{"compound": "Gd5O10Se2Br3", "space_group": "C2/m", "method": "r2SCAN meta-GGA", "heat capacity per unit mass at constant volume and 298 K [J/(g K)]": 0.308}
{"compound": "AgI", "space_group": "F-43m", "method": "r2SCAN+rVV10", "heat capacity per unit mass at constant volume and 298 K [J/(g K)]": 0.209}
{"compound": "BiCaO2Cl", "space_group": "P21/m", "method": "r2SCAN meta-GGA", "heat capacity per unit mass at constant volume and 298 K [J/(g K)]": 0.339}
{"compound": "ordered AgIn0.5Ga0.5Se2", "space_group": "I-4", "method": "r2SCAN+rVV10", "heat capacity per unit mass at constant volume and 298 K [J/(g K)]": 0.267}
{"compound": "CaH2P4O12", "space_group": "P21/c", "method": "r2SCAN meta-GGA", "heat capacity per unit mass at constant volume and 298 K [J/(g K)]": 0.763}
{"compound": "VMg14SrO16", "space_group": "Pmmm", "method": "r2SCAN+U", "heat capacity per unit mass at constant volume and 298 K [J/(g K)]": 0.836}
{"compound": "WBaTeO5F2", "space_group": "P21/c", "method": "r2SCAN meta-GGA", "heat capacity per unit mass at constant volume and 298 K [J/(g K)]": 0.347}
{"compound": "Pt4TiHf2Sb4", "space_group": "I-42m", "method": "r2SCAN meta-GGA", "heat capacity per unit mass at constant volume and 298 K [J/(g K)]": 0.157}
{"compound": "CuN2H6Br", "space_group": "C2/c", "method": "r2SCAN+rVV10", "heat capacity per unit mass at constant volume and 298 K [J/(g K)]": 0.678}
{"compound": "Sc2Ba2O5", "space_group": "P4/mmm", "method": "r2SCAN meta-GGA", "heat capacity per unit mass at constant volume and 298 K [J/(g K)]": 0.422}
{"compound": "post-perovskite SnCaO3", "method": "r2SCAN meta-GGA", "heat capacity per unit mass at constant volume and 298 K [J/(g K)]": 0.471}
{"compound": "BiTeSe", "space_group": "C2/m", "method": "r2SCAN+rVV10", "heat capacity per unit mass at constant volume and 298 K [J/(g K)]": 0.176}